- reaction Al(iPr-amd)Cl2* → AlCl2* + iPr-amd* on Al/Cu-terminated η2-CuAl(001) (axes b < c < a), iPr-amd: N,N'-diisopropylacetamidinate: harmonic transition-state theory on rev-vdW-DF2 (remark: this method missed its lab check on barriers) base-10 logarithm of the forward reaction rate constant in s⁻¹ at 200 °C 10.1, base-10 logarithm of the forward reaction rate constant in s⁻¹ at 300 °C 10.5, base-10 logarithm of the forward reaction rate constant in s⁻¹ at 400 °C 10.8, log₁₀(k_−1/s⁻¹), reverse step, per site with θ = 1 for each reacting adsorbate, T = 300 °C 9.4, log10 of the reactive uptake coefficient per gas-surface collision at T = 300 °C 0.0
- amorphous Ga-Zn oxide (Ga:Zn = 5:1), H atom (of a hydroxyl; nearest O at 0.968 and 2.27 Å; its O has Ga at 1.93 Å (which has 5 O), Ga at 2.11 Å (4 O)) at interstitial H (charge -1; as a hydroxyl; nearest metals Ga at 2.4 Å, Ga at 2.6 Å, Zn at 2.7 Å, Ga at 3.0 Å and Ga at 3.2 Å): LAK on r2SCAN geometries (remark: such values missed their lab check, which had only other elements; a learned potential made the glass; metals trap two of the electrons; includes a lasting rearrangement of the glass) NQCC C_Q for ²H 0.292 MHz, EFG tensor asymmetry 0.09